Calculations on a sheet of Li₂HfCl₆ (R3̄, #148) (N = 3 layers) with r2SCAN+D3(BJ)-ATM yield an ionization energy of 8.5 eV.
With r2SCAN meta-GGA, we obtain for the (1 0 0) face of SrAc₂S₂H₄ (I4/mmm, #139) (4.2 Å thick film) an ionization energy of 4.4 eV.
Calculations on the (110) surface of Cs2RbScF6 (Fm-3m) (13.2 Å film) with r2SCAN meta-GGA yield an ionization energy of 7.4 eV.
With HSE06 hybrid DFT, we obtain for the (0 1 0) face of FeBi₂F₈ (C2/m, #12) (7.3 Å thick film) an ionization energy of 5.9 eV.
With DFT (PBEsol), we obtain for the (110) surface of B-Ta2O5 (C2/c) (9.1 Å film) an ionization energy of 6.7 eV.
With HSE06 hybrid DFT, we obtain for the (11-20) surface of KBaBi (P63/mmc) (12.1 Å film) an ionization energy of 2.7 eV.
Calculations on the (010) surface of CsRbTlBi (Imm2) (15.7 Å film) with r2SCAN meta-GGA yield an ionization energy of 2.2 eV.
Calculations on the (1 0 0) face of AlSiP₃ (Pnma, #62) (5.9 Å thick film) with DFT (PBEsol) (remark: doubtful: the cells may differ in a second way, such as a distortion that only some of them made, so their differences needn't come from the stated change) yield an ionization energy of 5.2 eV.